Computed values

| formula | space group | theory | result |
|---|---|---|---|
| Ti3Rh2Cu | Cmmm, No. 65 | r2SCAN | closest Ti–Cu contact distance 2.64 Å; closest Ti–Rh contact distance 2.66 Å |
| CeAsOSe2 | P21/m, No. 11 | r2SCAN | Ce local moment 0.77 μ_B |
| TiV3C2As2 | P3m1, No. 156 | r2SCAN | bare Drude plasma energy 3.18 eV; minimum unscreened ħω_p over polarizations 3.08 eV; energy of the lowest plasmon mode 22.04 eV; −ε_1/ε_2 at 633 nm 0.07; percentage of solar radiation absorbed by an opaque slab 43 %; T_vis of a 10 nm film 27 % |
| BaOs2F12 | P-1, No. 2 | r2SCAN+rVV10 | magnetic moment per atom 0.00 μB per atom |
| PrPtSn | Pnma, No. 62 | r2SCAN | shear modulus μ 44.4 GPa; Young's modulus 117 GPa; Poisson coefficient 0.32; crystallographic density D_x 10.7 g cm⁻³; inverse volume compressibility 105 GPa; Ranganathan–Ostoja-Starzewski anisotropy index 0.29 |
| Ca5Ni4 | C2/m | r2SCAN | CIELAB lightness L* 77; color coordinate a* 1; color parameter b* -1; CIELAB chroma C* 2 |
| CaRh2In | P4/mmm, No. 123 | r2SCAN | average QTAIM charge of Ca 1.26 e; average QTAIM charge of Rh -0.84 e; average QTAIM charge of In 0.43 e |
| BaCaCdBr6 | P-31c | r2SCAN+rVV10 | splitting of the top two valence bands 0.00 eV |
| SrCaCuS3 | Cmcm, No. 63 | r2SCAN | average QTAIM charge of Sr 1.56 e; average QTAIM charge of Ca 1.50 e; average QTAIM charge of Cu 0.55 e; average QTAIM charge of S -1.20 e |
| Ni15Al4As | P4/mmm, No. 123 | r2SCAN | d ln μ/d ln V of the magnetic moment μ 1.48; inverse volume compressibility 203 GPa |
| Ba3PdAu | Amm2, No. 38 | r2SCAN | Im ε_inter at ħω = 0.5 eV 52; Im ε_inter at ħω = 0.75 eV 29; Im ε_inter at ħω = 1 eV 23; Im ε_inter at ħω = 1.25 eV 18; Im ε_inter at ħω = 1.5 eV 13; Im ε_inter at ħω = 2 eV 8.5 |
| Ta4GaC3 | P63/mmc, No. 194 | r2SCAN | Ta 5d electron count per atom (filled states) 3.8; normalized first moment of the occupied Ta 5d projected density of states about E_F -4.48 eV; Ga 4s electron count per atom (filled states) 1.1; normalized first moment of the occupied Ga 4s projected density of states about E_F -7.08 eV; Ga 4p electron count per atom (filled states) 2.2; normalized first moment of the occupied Ga 4p projected density of states about E_F -3.72 eV |
| PuS2Br2 | C2/m, No. 12 | HSE06 | theoretical E_gap 1.39 eV |
| orthorhombic iodine | Cmce, No. 64 | r2SCAN+rVV10 | effective mass of holes in the c direction 0.18 m0; b-axis hole effective mass 0.49 m0; hole effective mass along a 3.2 m0 |
| Y2Co2Ga | Immm, No. 71 | r2SCAN | formation energy -0.32 eV/atom |
| NiPdF6 | Fm-3m, No. 225 | r2SCAN+U | pressure coefficient of the band gap dE_g/dP 8.2 meV/GPa; theoretical dE_g/d ln V -0.77 eV; d ln μ/d ln V of the magnetic moment μ 0.15; inverse volume compressibility 93.8 GPa |